Task: estimate the r2SCAN on r2SCAN+rVV10 geometries result for a surface Si atom (bonded to 4 Si; 1.0 Å below the adsorbate-free surface's top heavy atom; one of 2 alike) beside intact adsorbed SOCl2 on bare (100)-oriented silicon surface with asymmetric dimers in a primitive (2×2) pattern (coverage 0.85 per nm²) (remark: at best metastable, as a reacted form is lower; a bond of the surface opens).
Answer: Bader effective charge of silicon in the ground state -0.15 e, Bader charge on Si in the core-hole state, including the charge of the hole -1.34 e and range of initial-state Si 2p3/2 core-level shifts among like atoms (max − min) 0.12 eV

Q: What does r2SCAN on r2SCAN+rVV10 geometries give for a Si atom (bonded to N and 3 C) of intact adsorbed SiMe3(NMe2) on F-terminated α-cristobalite SiO$_{2}$(101) (4.9 F/nm²) (coverage 0.61 per nm²)?
A: The Bader effective charge of silicon in the ground state is 2.82 e, the Bader charge on Si in the core-hole state, including the charge of the hole is 2.01 e and the adsorbate's uptake of Bader electrons in response to core ionisation (overstates the charge transfer) is 0.08.